Calculated properties

According to DFT-r2SCAN, Fe1 Ir4 Si3 Y2 [P-4m2] has a N(EF) with SOC of 0.48 per eV per atom and a cohesion energy calculated with SO coupling of 6.24 eV/atom.